crystal  case  theory  remark  NQCC C_Q for ¹⁷O [MHz]  asymmetry ηQ of the quadrupole coupling tensor
InGaZnO4 in a low-density amorphous state at 5.53 g/cm³  O atom (bonded to 2 In and 2 Ga; 3.94 Å from the defect) at an O vacancy holding one H (charge -1; as H on metal; the missing O was bonded to 1 In and 2 Zn; nearest metals Zn at 1.2 Å, In at 1.9 Å, Zn at 2.1 Å, Ga at 3.1 Å and Zn at 3.7 Å)  r2SCAN  such values missed their lab check; a learned potential made the glass; metals trap two of the electrons, and in HSE06 such forms are almost never as stable as charge +1; includes a lasting rearrangement of the glass  -2.43  0.81